First-principles data

We ran DFT (PBEsol) on a Ga8Pt6Ge(0001) slab (R-3) (slab thickness = 10.5 Å) (remark: doubtful) and found that its density of states within about 0.2 eV of the Fermi level is 0.326 states/eV per atom.

We ran HISS on neutral Bi(i) in BiOsBaO6 (P312) (27 atoms/cell) and found that its net spin moment of the cell is 6 μB and its largest spin moment on one atom is 1.536 μB.

We ran SCAN+rVV10 on neutral V(Y) in Fe2YGeP (I4mm) (25 atoms/cell) (remark: doubtful: the average over energy may be far from the value at the Fermi level itself, and can even change the other way) and found that its density of states within about 0.4 eV of the Fermi level is 0.703 states/eV per atom.

We ran GW (G₀W₀@PBEsol) on Sr substituting for Ba in Ba2PbB6O12 (R-3) (1 in 4) and found that its calculated widest gap near the Fermi level is 5.906 eV and its calculated gap between filled and empty levels is 5.906 eV.

When Ga8P6AsSb (Amm2) is calculated with HSE06 hybrid DFT, the formation energy is -0.44 eV per atom.

When a CoIr2Ru3(10-10) slab (P-3m1) (slab thickness = 9.2 Å) is calculated with r2SCAN meta-GGA, the density of states within about 0.2 eV of the Fermi level is 1.142 states/eV per atom, the spin polarisation near the Fermi level is -5.18 % and the largest spin moment on one atom is 1.991 μB.

We ran r2SCAN meta-GGA on InMo4CrV6 (Imm2) and found that its density of states within about 0.4 eV of the Fermi level is 0.776 states/eV per atom and its energy of mixing from V6Cr5In and V6Mo5In in the Immm structure is 6.146 meV/atom.

When neutral V(Ni) in Ni3Mg2As (R-3m) (24 atoms/cell) is calculated with AM05, the density of states within about 0.4 eV of the Fermi level is 0.507 states/eV per atom.

We ran r²SCAN+D3(BJ) on As substituting for S (site 3 of 5) in NbW3S5Te3 (P3m1) (1 in 15) (remark: doubtful) and found that its density of states within about 0.4 eV of the Fermi level is 0.380 states/eV per atom.

When a CoLa2Si(11-20) slab (R3m) (slab thickness = 10.1 Å) is calculated with r2SCAN meta-GGA, the density of states within about 0.2 eV of the Fermi level is 0.785 states/eV per atom.

When Si substituting for In in La3InO (R-3m) (1 in 7) is calculated with r2SCAN meta-GGA, the lattice constant a is 7.163 Å, the lattice constant c is 8.774 Å, the mean distance from the doped site to its 12 nearest neighbours is 3.519 Å and the change in volume per atom is -1.161 %.

When W3SeS (Cmcm) is calculated with HSE06 hybrid DFT, the density of states within about 0.4 eV of the Fermi level is 0.574 states/eV per atom.

When SnGeSb3O10 (C2) is calculated with SevenNet-l3i5 (machine-learned potential), the shear modulus (Hill average) is 30.13 GPa, the Young's modulus (Hill average) is 82.80 GPa, the highest zone-centre vibration of the computed cell is 620.6 cm⁻¹, the Poisson's ratio (Hill average) is 0.374, the longitudinal speed of sound in a polycrystal is 4.975 km/s and the transverse speed of sound in a polycrystal is 2.232 km/s.

When a ZnRh2(001) slab (I4/mmm) (slab thickness = 5.5 Å) is calculated with r2SCAN meta-GGA, the calculated band gap is 0.00 eV.

When the (100) surface of CsGaP (Immm) (3.8 Å film) is calculated with HSE06 hybrid DFT, the calculated smallest direct gap is 2.215 eV.

When Cd(Cu) in CuAgF6 (R-3) (1-in-4 replacement) is calculated with r2SCAN meta-GGA, the net spin moment of the cell is 1 μB.